Ag3PS4 (#31), holes in the valence band
functional: r²SCAN + SOC
Seebeck coefficient at 600 K (doping 1e+18 per cm³): 617 μV/K
Seebeck coefficient at 600 K (doping 1e+19 per cm³): 420 μV/K
Seebeck coefficient at 600 K (doping 1e+20 per cm³): 230 μV/K
Seebeck coefficient at 600 K (doping 1e+21 per cm³): 88 μV/K